| compound | symmetry | theory | result |
|---|---|---|---|
| ZnV3O8 | Cm, #8 | r2SCAN+U | log moment slope with log volume -0.11; hydrostatic bulk modulus 149 GPa |
| ScRhSb2 | P-3m1 | r²SCAN | states at Fermi level with spin-orbit coupling 0.40 per eV per atom |